Crystal & Symmetry & System & Method & Remark & Defect formation energy [eV] \\
\hline
ScRu2Ge2 & I4/mmm & neutral Ru-on-Sc antisite, 25-atom cell, from the pure elements & DFT-r2SCAN & - & 4.26 \\
MgYScAl & F-43m & neutral Y-on-Al antisite, relative to the pure elements, supercell of 32 atoms & DFT-r2SCAN & - & 2.59 \\
Co4SiGe & Pmc21 & neutral Ge-on-Co antisite (next to 8 Co, 2 Ge and 3 Si), relative to the pure elements, supercell of 24 atoms & DFT-r2SCAN & - & 1.73 \\
Mn2AuN & R-3m & neutral Au vacancy, 28-atom cell, from the pure elements & MACE-MPA-0 (machine-learned potential) & - & 0.77 \\
ZrTa2AlC2 & P63/mmc & neutral H interstitial, relative to the pure elements, supercell of 48 atoms & PET-OMAD-S (machine-learned potential) & - & 0.08 \\
V11Mo & Immm & neutral V vacancy (site 4 of 5), 24-atom cell, Mo-rich & r2SCAN-L & doubtful: it includes the strain energy of another functional's geometry & 2.81 \\
Ga5AlN6 & Pm & neutral missing N atom (site 6 of 6), relative to the pure elements, supercell of 24 atoms & optB88-vdW & doubtful: it includes the strain energy of another functional's geometry & 3.47 \\
RuAuZn2 & P4/mmm & neutral Au-on-Ru antisite, relative to the pure elements, supercell of 32 atoms & optPBE-vdW & doubtful: it includes the strain energy of another functional's geometry & 0.04 \\
La2ZnGa2 & C2/m & neutral H interstitial, relative to the pure elements, supercell of 30 atoms & r2SCAN+SOC & doubtful: it includes the strain energy of another functional's geometry & -0.98 \\
Ga5AlAs2Sb4 & Pm & neutral interstitial Sb, relative to the pure elements, supercell of 24 atoms & DFT (LDA) & doubtful: it includes the strain energy of another functional's geometry & 2.66 \\
Mg14MnGa & P-6m2 & neutral N interstitial, relative to the pure elements, supercell of 48 atoms & DFT-PBEsol & - & -1.44 \\
Zn6Se5Te & Cm & neutral Zn vacancy (site 5 of 6), 36-atom cell, from the pure elements & r2SCAN+D4+SOC & doubtful: it includes the strain energy of another functional's geometry & 3.30 \\